formula & system & theory & remark & Bader charge on Zr in the ground state [e] & atoms-in-molecules (AIM) charge on Zr with the core vacancy present and its charge counted [e] \\
\hline
bare, unpassivated ($\bar{1}$11) surface of the monoclinic polymorph of ZrO$_{2}$ & surface Zr atom (bonded to 5 O, and to Cl of the adsorbate; 0.8 Å below the adsorbate-free surface's top heavy atom) beside reacted AlCl3 (split into AlCl2 (on O and Zr) and Cl (on Zr)), surface coverage 0.75 nm⁻² & r2SCAN on r2SCAN+rVV10 geometries & other products may be lower & 2.61 & 2.66 \\